Computed values

Within RPBE, the Mo (bcc) grain boundary (Σ3, twist, (110) plane) with S solute (areal solute density 1/0.84 nm⁻²) (remark: only its sign in r2SCAN was checked against measurements) is found to have an effect of solute on work of separation, per solute atom, Rice-Wang (positive = cohesion-enhancing, negative = embrittling), without solute rearrangement to other surface sites of -2.51 eV.

S at the [1-100](11-24) STGB in hcp Ru (tilt axis [1-100], boundary plane (11-24)) (areal solute density 1/0.65 nm⁻²) was studied in r2SCAN meta-GGA (remark: only its sign was checked against measurements; the host has moments that may be an artifact), where its Rice-Wang embrittlement energy per solute atom, signed negative for embrittlers and positive for cohesion enhancers, solute at its lowest-energy site on either fracture surface equals -2.48 eV and its Δ(2γ_int), solute at its most stable site on either fracture surface equals -0.62 J/m².

Within RPBE, Re at the coincidence interface of Mo(110) with bcc Ta(110) (one solute atom per 0.63 nm², matched at 9:8 surface cells, rotated by 19.5°, Ta strained by 1.1% and 1.1%) (remark: the same calculation in r2SCAN missed its lab check; an idealized interface, with no sites tried inside the Ta; an atom of the conductor has entered the other material) is found to have a Rice-Wang change in cleavage work per impurity atom (negative when embrittling), impurity left on the Ta side of the cleaved interface of 0.24 eV.

Within RPBE, Ti replacing Al at the (101)[010] STGB in θ-CuAl2 (areal solute density 1/0.92 nm⁻²) (remark: not checked against measurements; a lower structure of the clean boundary exists) is found to have a Rice-Wang embrittlement energy per solute atom, signed negative for embrittlers and positive for cohesion enhancers, solute at its lowest-energy site on either fracture surface of 0.24 eV.

Within r2SCAN meta-GGA, O at the coincidence-lattice interface between Ir(111) and Si-terminated 3C-SiC(111) (one solute atom per 0.77 nm², with SiC strained 1.9% and 1.9% to fit a 4:3 surface-cell match at 30° rotation) (remark: this method missed its lab check; an idealized interface, with no sites tried inside the SiC; the conductor would break within itself first; includes a transfer of charge that parted faces wouldn't have) is found to have a free-surface minus interface segregation energy per solute atom (Rice-Wang, negative = embrittling), with the solute on the SiC fracture surface of -3.06 eV and a ΔW_sep (solute on the SiC fracture surface) of -0.64 J/m².

N at the Rh(111)/β-Si3N4(0001) coincidence interface (one solute atom per 1.56 nm², with Si3N4 strained 2% and 2% to fit a 25:3 surface-cell match at 30° rotation) was studied in r2SCAN meta-GGA (remark: this method missed its lab check; an idealized interface, with no sites tried inside the Si3N4; the host has moments that may be an artifact; may not be fully relaxed), where its Rice-Wang change in cleavage work per impurity atom (negative when embrittling), impurity left on the Rh side of the cleaved interface equals -0.80 eV and its change in work of separation per unit area (solute on the Rh fracture surface) equals -0.08 J/m².

O segregated at the Σ7 (321)[-111] symmetric tilt grain boundary in fcc Cu (areal solute density 1/0.96 nm⁻²) was studied in RPBE (remark: only its sign in r2SCAN was checked against measurements), where its Rice-Wang embrittlement energy per solute atom, signed negative for embrittlers and positive for cohesion enhancers, solute at its lowest-energy site on either fracture surface equals -1.21 eV.

Within DFT (PBEsol), Co at the coincidence-lattice interface between Rh(111) and Si-terminated 3C-SiC(111) (one solute atom per 0.75 nm², with SiC strained 0.7% and 0.7% to fit a 4:3 surface-cell match at 30° rotation) (remark: the same calculation in r2SCAN missed its lab check; an idealized interface, with no sites tried inside the SiC; the conductor would break within itself first; includes a transfer of charge that parted faces wouldn't have) is found to have a free-surface minus interface segregation energy per solute atom (Rice-Wang, negative = embrittling), with the solute on the SiC fracture surface of 0.12 eV.